compound, symmetry, system, method, largest spin moment on one atom [μB]
NiMn2SnO6, R3, +3% biaxial strain in the (0001) plane, HSE03, 4.412